{"compound": "(001) face of monoclinic HfO2, reconstructed while bare and then modified by O-to-S exchange at 11.4 per nm²", "system": "recoil ejection of HfS from the surface, kick along the outward surface normal applied to HfS as a unit, bridging ligands included, 2 Hf-O, 4 Hf-S and 2 S-Hf surface bonds, Hf 1.36 Å beneath the topmost atom, 1.06 nm² supercell, T = 0 K", "method": "r²SCAN", "average Hf-O bond length to the surface before the kick [Å]": 2.12, "average Hf-S bond length to the surface before the kick [Å]": 2.65, "average S-Hf bond length to the surface before the kick [Å]": 2.59, "d(Hf-S) within the group, prior to the kick [Å]": 2.48, "Σq_Bader of the group before the kick [e]": 1.23, "QTAIM charge of the kicked Hf atom prior to the kick [e]": 2.30}